Calculated properties

We ran DFT-LDA on the Ir<sub>Co</sub> defect (site 1 of 2) in monoclinic LaYCo<sub>2</sub> [C2, No. 5] (1 in 14) and found that its DOS within ~0.4 eV of E<sub>F</sub> is 1.228 states/eV per atom. When SrMg2Pt [R3m] is calculated with r²SCAN, the DOS within ~0.4 eV of E<sub>F</sub> is 0.547 states/eV per atom. We ran r²SCAN on the neutral v<sub>Zr</sub> defect in cubic Zr<sub>4</sub>As<sub>3</sub> [I-43d, No. 220] (28-atom cell) and found that its DOS within ~0.4 eV of E<sub>F</sub> is 0.541 states/eV per atom. We ran GGA-PBEsol on a neutral Pt-on-Ni antisite (next to 4 Fe, 4 Ni and 4 Pt) in Fe3Pt2Ni7 [P4/mmm] (48-atom cell) and found that its DOS within ~0.4 eV of E<sub>F</sub> is 0.923 states/eV per atom, its spin polarisation near the Fermi level is -54.67 %, its net spin magnetization integrated over the cell is 56.42 μB and its largest atomic spin magnetic moment is 3.004 μB. We ran rMS-RPBEl on a neutral Mg-on-La antisite (site 5 of 5) in MgLa14Bi [P4/mmm] (32-atom cell) (remark: doubtful: the cells may differ in a second way, such as a distortion that only some of them made, so their differences needn't come from the stated change) and found that its DOS within ~0.4 eV of E<sub>F</sub> is 1.339 states/eV per atom. When CsCl-type nickel monoaluminide is calculated with HSE03, the DOS within ~0.4 eV of E<sub>F</sub> is 0.314 states/eV per atom. When hexagonal Ta<sub>4</sub>InC<sub>3</sub> [P6<sub>3</sub>/mmc, No. 194] is calculated with r2SCAN-L, the DOS within ~0.4 eV of E<sub>F</sub> is 0.287 states/eV per atom. We ran HSE on a neutral Te-on-Bi antisite in BiTeS2O [P4/nmm] (40-atom cell) and found that its DOS within ~0.4 eV of E<sub>F</sub> is 0.143 states/eV per atom. We ran r²SCAN on cubic TaFe<sub>4</sub>Cd [F-43m, No. 216] and found that its DOS within ~0.4 eV of E<sub>F</sub> is 0.665 states/eV per atom, its spin polarisation near the Fermi level is -14.51 % and its largest atomic spin magnetic moment is 2.168 μB. We ran rev-vdW-DF2 on a neutral tantalum antisite on the tellurium site (next to 3 Ta) in TaHfS2Te2 [#156] (24-atom simulation cell) and found that its DOS within ~0.4 eV of E<sub>F</sub> is 0.451 states/eV per atom. We ran r²SCAN on the neutral H<sub>i</sub> defect in tetragonal K<sub>2</sub>NaCdF<sub>6</sub> [I4/m, No. 87] (30-atom cell) (remark: doubtful: the average over energy may be far from the value at the Fermi level itself, and can even change the other way) and found that its DOS within ~0.4 eV of E<sub>F</sub> is 0.424 states/eV per atom. We ran r²SCAN on B2 zirconium cobalt (remark: not the ground state) and found that its DOS within ~0.4 eV of E<sub>F</sub> is 0.586 states/eV per atom, its spin polarisation near the Fermi level is 59.73 % and its largest atomic spin magnetic moment is 1.485 μB. We ran r2SCAN+SOC on the neutral N<sub>i</sub> defect in tetragonal IrCu<sub>2</sub>Al<sub>3</sub> [P4/mmm, No. 123] (24-atom cell) and found that its DOS within ~0.4 eV of E<sub>F</sub> is 0.260 states/eV per atom. We ran HSE on the Pb<sub>Al</sub> defect (next to 10 Al and 2 Ta) in cubic TaAl<sub>7</sub> [Fm-3m, No. 225] (1 in 56) and found that its DOS within ~0.4 eV of E<sub>F</sub> is 0.449 states/eV per atom. When the neutral v<sub>Rh</sub> defect (site 1 of 2) in tetragonal Rh<sub>4</sub>PdAl<sub>5</sub> [P4/mmm, No. 123] (40-atom cell) is calculated with r²SCAN, the DOS within ~0.4 eV of E<sub>F</sub> is 0.296 states/eV per atom. We ran GGA-PBEsol on orthorhombic TaTiCo<sub>5</sub>Ru [Pmm2, No. 25] and found that its DOS within ~0.4 eV of E<sub>F</sub> is 1.392 states/eV per atom and its highest zone-center phonon frequency of the computed cell is 275.1 cm-1.